Simulation summary

At the HSE06 level, Sr<sub>Zr</sub> in m-ZrO<sub>2</sub> (charge -1, spin 1/2, about C1 symmetry, nucleus: Zr with 7 O at 2.03 to 2.32 Å, 3.92 Å from the atom with the most spin) (remark: this charge is never the stable one; the isotropic part lacks core polarization) shows a b(⁹¹Zr) (axial hf coupling, A∥ = a + 2b) of -3.78 MHz.